Computed values

Task: estimate the r2SCAN+rVV10 result for the reaction In-O-H* + ZrCl4 → In-O-ZrCl3* + HCl (next cycle's ligand exchange; following O-H* + InMe3 → O-InMe2* + CH4 and then O-InMe2* + H2O → O-InMe(OH)* + CH4 and then O-InMe(OH)* + H2O → O-In(OH)2* + CH4; the grafted In is bonded to one O and one OH of the surface) on (101) surface of α-cristobalite SiO₂ with 4.9 Q³ silanols per nm² (1.63 nm² supercell) (remark: not checked against measurements; the starting surface has a lower form).
Answer: E_ads before reaction (negative = bound) -2.09 eV, reaction energy from separated reactants to separated products -0.52 eV, overall reaction energy at the most favourable site found (isolated reactants → isolated products) -0.67 eV, pre-desorption reaction energy E_rxn (vs. separated reactants) -0.85 eV and energy change on desorption of the product molecule (adsorbed → gas) 0.34 eV

Q: What does HSE06-D3(BJ)//r2SCAN+rVV10 give for the etch step (*Ge)2(*GeH)Ge(OH) + HBr(g) → (*Ge)2(*GeH)GeBr + H2O(g) (HBr replacing OH) on Ge(100)-(2×1) fully covered by OH–Ge–Ge–H dimers, all oriented the same way within the row (at the Ge coordinated before reaction to one O (1.80 Å) and three Ge (2.44, 2.45, 2.52 Å), the 1.80 Å bond breaking, 1.28 nm² cell) (remark: not checked against measurements; a proton is already shared or passed in the adsorbed state)?
A: The E_ads of the reactant (negative if bound) is -0.99 eV.